Computed values

amorphous Al₂O₃ surface with OH at an areal density of 7.2 nm⁻², surface Al atom (bonded to 5 O, and to N of the adsorbate; 1.9 Å below the adsorbate-free surface's top heavy atom) beside intact adsorbed HNMe2, adsorbed at a surface density of 0.90 × 10¹⁴ per cm² | HSE06 ΔSCF on r2SCAN+rVV10 geometries (remark: one small patch, and a learned potential made the glass; the surface is metastable, as it has a lower form; its calibration, in a metal, may not carry over) | BE(Al 2p3/2) relative to E_vac of the surface prior to adsorption (single-line experimental calibration): 79.71 eV